When electrons in MgCdO2 (R-3m) is calculated with HSE06 with spin–orbit coupling, the Seebeck coefficient at 300 K and a carrier concentration of 1e+18 cm⁻³ is -323 μV K⁻¹, the Seebeck coefficient at 300 K and a carrier concentration of 1e+19 cm⁻³ is -143 μV K⁻¹ and the Seebeck coefficient at 300 K and a carrier concentration of 1e+20 cm⁻³ is -38 μV K⁻¹.
When electrons as charge carriers in ClHSc (R-3m) is calculated with HSE06 with spin–orbit coupling, the Seebeck coefficient at 300 K and a carrier concentration of 1e+18 cm⁻³ is -30 μV K⁻¹, the Seebeck coefficient at 300 K and a carrier concentration of 1e+19 cm⁻³ is -30 μV K⁻¹, the Seebeck coefficient at 300 K and a carrier concentration of 1e+20 cm⁻³ is -32 μV K⁻¹ and the Seebeck coefficient at 300 K and a carrier concentration of 1e+21 cm⁻³ is -32 μV K⁻¹.
When valence-band holes in In2MgS2Se2 (R-3m) is calculated with HSE06 with spin–orbit coupling, the Seebeck coefficient at 300 K and a carrier concentration of 1e+18 cm⁻³ is 675 μV K⁻¹, the Seebeck coefficient at 300 K and a carrier concentration of 1e+19 cm⁻³ is 478 μV K⁻¹, the Seebeck coefficient at 300 K and a carrier concentration of 1e+20 cm⁻³ is 289 μV K⁻¹ and the Seebeck coefficient at 300 K and a carrier concentration of 1e+21 cm⁻³ is 115 μV K⁻¹.
When electrons as charge carriers in GeO4Ti (P21/c) is calculated with r2SCAN with spin–orbit coupling, the Seebeck coefficient at 300 K and a carrier concentration of 1e+18 cm⁻³ is -550 μV K⁻¹, the Seebeck coefficient at 300 K and a carrier concentration of 1e+19 cm⁻³ is -354 μV K⁻¹, the Seebeck coefficient at 300 K and a carrier concentration of 1e+20 cm⁻³ is -172 μV K⁻¹ and the Seebeck coefficient at 300 K and a carrier concentration of 1e+21 cm⁻³ is -63 μV K⁻¹.
We ran r2SCAN with spin–orbit coupling on valence-band holes in AgAsO3 (R-3) (remark: The undoped crystal's own electrons and holes change the coefficient by 10 μV/K or more up to 10¹⁹ per cm³ at 900 K, and the second set's often at heavier doping and lower temperature too. Those values hang on the gap, and on giving electrons and holes the same relaxation time. r2SCAN usually makes a gap too narrow. HSE06 gives these bands a gap of 2.17 eV) and found that its Seebeck coefficient at 300 K and a carrier concentration of 1e+18 cm⁻³ is 737 μV K⁻¹, its Seebeck coefficient at 300 K and a carrier concentration of 1e+19 cm⁻³ is 539 μV K⁻¹, its Seebeck coefficient at 300 K and a carrier concentration of 1e+20 cm⁻³ is 341 μV K⁻¹ and its Seebeck coefficient at 300 K and a carrier concentration of 1e+21 cm⁻³ is 151 μV K⁻¹.
We ran r2SCAN with spin–orbit coupling on electrons as charge carriers in Ag2MgSe4Si (I-42m) and found that its Seebeck coefficient at 300 K and a carrier concentration of 1e+18 cm⁻³ is -270 μV K⁻¹, its Seebeck coefficient at 300 K and a carrier concentration of 1e+19 cm⁻³ is -105 μV K⁻¹ and its Seebeck coefficient at 300 K and a carrier concentration of 1e+20 cm⁻³ is -28 μV K⁻¹.
We ran HSE06 with spin–orbit coupling on holes in SiO2 (I-42d) and found that its Seebeck coefficient at 300 K and a carrier concentration of 1e+18 cm⁻³ is 730 μV K⁻¹, its Seebeck coefficient at 300 K and a carrier concentration of 1e+19 cm⁻³ is 532 μV K⁻¹, its Seebeck coefficient at 300 K and a carrier concentration of 1e+20 cm⁻³ is 336 μV K⁻¹ and its Seebeck coefficient at 300 K and a carrier concentration of 1e+21 cm⁻³ is 161 μV K⁻¹.
We ran HSE06 with spin–orbit coupling on valence-band holes in Bi2GeSe4 (R-3m) and found that its Seebeck coefficient at 300 K and a carrier concentration of 1e+18 cm⁻³ is 319 μV K⁻¹, its Seebeck coefficient at 300 K and a carrier concentration of 1e+19 cm⁻³ is 167 μV K⁻¹, its Seebeck coefficient at 300 K and a carrier concentration of 1e+20 cm⁻³ is 135 μV K⁻¹ and its Seebeck coefficient at 300 K and a carrier concentration of 1e+21 cm⁻³ is 64 μV K⁻¹.
When electrons as charge carriers in AlBCu2S4 (I-4) is calculated with r2SCAN with spin–orbit coupling, the Seebeck coefficient at 300 K and a carrier concentration of 1e+18 cm⁻³ is -402 μV K⁻¹, the Seebeck coefficient at 300 K and a carrier concentration of 1e+19 cm⁻³ is -211 μV K⁻¹, the Seebeck coefficient at 300 K and a carrier concentration of 1e+20 cm⁻³ is -70 μV K⁻¹ and the Seebeck coefficient at 300 K and a carrier concentration of 1e+21 cm⁻³ is -48 μV K⁻¹.
When valence-band holes in FeOCl-type titanium nitride iodide is calculated with HSE06 with spin–orbit coupling, the Seebeck coefficient at 300 K and a carrier concentration of 1e+18 cm⁻³ is 380 μV K⁻¹, the Seebeck coefficient at 300 K and a carrier concentration of 1e+19 cm⁻³ is 193 μV K⁻¹, the Seebeck coefficient at 300 K and a carrier concentration of 1e+20 cm⁻³ is 70 μV K⁻¹ and the Seebeck coefficient at 300 K and a carrier concentration of 1e+21 cm⁻³ is 54 μV K⁻¹.
We ran r2SCAN with spin–orbit coupling on electrons as charge carriers in As4Ba2CaIn2 (C2/m) (remark: The undoped crystal's own electrons and holes change the coefficient by 10 μV/K or more up to 10¹⁸ per cm³ at 600 K and up to 10¹⁹ at 900 K, and the second set's often at heavier doping and lower temperature too. Those values hang on the gap, and on giving electrons and holes the same relaxation time. r2SCAN usually makes a gap too narrow. HSE06 gives these bands a gap of 0.76 eV) and found that its Seebeck coefficient at 300 K and a carrier concentration of 1e+18 cm⁻³ is -374 μV K⁻¹, its Seebeck coefficient at 300 K and a carrier concentration of 1e+19 cm⁻³ is -189 μV K⁻¹, its Seebeck coefficient at 300 K and a carrier concentration of 1e+20 cm⁻³ is -84 μV K⁻¹ and its Seebeck coefficient at 300 K and a carrier concentration of 1e+21 cm⁻³ is -14 μV K⁻¹.
When valence-band holes in barite-type barium chromate is calculated with r2SCAN with spin–orbit coupling (remark: The holes are so heavy that they may hop rather than move in bands, which the calculation assumes), the Seebeck coefficient at 300 K and a carrier concentration of 1e+18 cm⁻³ is 734 μV K⁻¹, the Seebeck coefficient at 300 K and a carrier concentration of 1e+19 cm⁻³ is 536 μV K⁻¹, the Seebeck coefficient at 300 K and a carrier concentration of 1e+20 cm⁻³ is 338 μV K⁻¹ and the Seebeck coefficient at 300 K and a carrier concentration of 1e+21 cm⁻³ is 149 μV K⁻¹.